r2SCAN predicts that the recoil ejection of HfF from the surface of amorphous HfO2 with 6.7 OH per nm², then modified (OH replaced by F: 6.7 per nm²) (kick along the outward normal to the group HfF as a whole with ligands that it shared with its neighbours, which has 4 Hf-O, 2 Hf-F and 1 F-Hf bonds to the surface and whose Hf lies 3.49 Å below the highest atom, 1.19 nm² cell at 0 K) (remark: a learned potential made the glass) has a mean Bader charge ⟨q_F⟩ of its bonding partners before the recoil of -0.73 e, a mean Bader charge ⟨q_Hf⟩ of its bonding partners before the recoil of 2.71 e and a mean Bader charge ⟨q_O⟩ of its bonding partners before the recoil of -1.30 e.